freestanding anatase-phase (I41/amd) TiO2 nanosheet with (001) faces and 6 cation layers, 2×2 cell, with 1 × (3 O replaced by 2 N) on each face per 57 Å² cell by r²SCAN on r²SCAN+rVV10 geometries (remark: not checked against measurements; these methods wrongly put other TiO2 phases below rutile) => energy relative to the bulk rutile (P42/mnm) phase and free NH3 and H2O at 0 K 684.0 meV per cation, energy of the crystal that it was cut from relative to the bulk rutile (P42/mnm) phase -42.5 meV per cation